First-principles data

| Compound | Symmetry | Theory | Swelling on filling with H [%] | Mean binding energy of H in the voids [eV] | H atoms taken up per formula unit | Energy above rivals once filled with H [meV per atom] | Volume that each H atom adds [Å³] |
|---|---|---|---|---|---|---|---|
| U₄Co₄GaAl | Pmmm | r2SCAN meta-GGA | 4.0 | 0.40 | 2 | 122 | 3.4 |